Calculated properties

LiAlTe2 in I-42d, no. 122 / HSE06+D3 / net magnetic moment μ 0.0 μB per atom
HfTaSe4 in C2/m, (100) surface / r2SCAN / workfunction 5.0 eV